Computed values

amorphous Al2O3 with 7.2 F per nm², reaction Al* + 3 F* + SiCl4(g) → Al vacancy + AlF2Cl(g) + SiFCl3(g) at a top Al atom (originally bonded to 2 O and 2 F), 1.11 nm² cell
functional: r2SCAN+rVV10
remark: this method missed its lab check on which materials etch; one patch of a glass that a learned potential made; the surface is metastable, as it has a lower form
ΔE_rxn per atom removed (overall reaction): 2.99 eV

β-silicon nitride, substitutional Bi on the Si site, spin-polarized, total moment 0 μB at charge state -1 and 1 μB at charge state -2
functional: HSE06 hybrid DFT
remark: it has rearranged away from the named sites; such energies were too low in their lab check
vertical optical transition energy for electron ionization at q = -2: 1.94 eV
classical (Franck-Condon) emission energy for radiative hole capture at charge -2: 3.82 eV

free pair of neutral phosphorus and gold atoms, lowest state found, E(AB) − E(A) − E(B)
functional: scalar-relativistic MP2
remark: not checked against measurements
interaction energy at a separation of 1.8 Å: -0.310 eV
interaction energy at a separation of 2 Å: -2.067 eV

the gas-phase reaction TiCp2(OMe)2 → TiCp2(OMe) + OMe
functional: PBE0-D3(BJ)
initial-state Ti-O bond length for the ligand that is lost: 1.861 Å
total Wiberg-Mayer bond index to the leaving ligand: 0.88
relaxed stretching force constant of the bond being broken: 241 N/m
Bader charge of the leaving ligand in the reactant: -0.60 e
ΔE_elec for dissociation into unrelaxed fragments: 345 kJ mol⁻¹

amorphous In-Ga-Zn oxide (In:Ga:Zn = 3:1:1), O atom (neighbours Ga at 1.84 Å (which has 3 O), Ga at 2.02 Å (5 O), In at 2.05 Å (5 O); 2.91 Å from the defect) at an O vacancy holding one H (charge -1; as H on metal; the missing O was bonded to 2 In and 1 Ga; nearest metals Ga at 1.9 Å, In at 2.2 Å, In at 2.5 Å, In at 3.5 Å and In at 3.7 Å)
functional: HSE06 on r2SCAN geometries
remark: such values missed their lab check; a learned potential made the glass; it may ionize in a larger cell; metals trap two of the electrons, and in HSE06 such forms are almost never as stable as charge +1
¹⁷O C_Q: 5.21 MHz
asymmetry η_Q of the quadrupole coupling tensor: 0.35

bond scission of adsorbed CH3CHC(C)O that gives CH2CHC(C)O* and H* on ruthenium (10-15)
functional: r2SCAN+rVV10//rev-vdW-DF2
remark: the same calculation in rev-vdW-DF2 missed its lab check
energy barrier for the surface reaction from the adsorbed initial state: 0.40 eV

wurtzite AlN with Gd on 8.33% of the cation sites, (0001) film at +3% biaxial strain, one quasi-random Al44Gd4N48 cell
functional: r2SCAN+rVV10
effective coordination number of Al: 4.0
mean bond distance of Al to its bonded neighbours: 1.926 Å
effective coordination number of Gd: 4.3
mean bond distance of Gd to its bonded neighbours: 2.261 Å
effective coordination number of N: 3.8
mean bond distance of N to its bonded neighbours: 1.934 Å

O-covered Ir(111) (0.25 ML, fcc sites, 2×2), C atom (in CH3Al; bonded to 3 H and Al) of reacted AlHMe2 (split into CH3Al (on Ir and O), H (on Ir) and CH3 (on O)), at a coverage of 0.98/nm²
functional: RPBE ΔSCF on r2SCAN+rVV10 geometries
remark: its lab check passed, but had no case like this; other products may be lower
binding energy of the C 1s photoemission line (zero at the Fermi level, calibrated using one measured line): 283.17 eV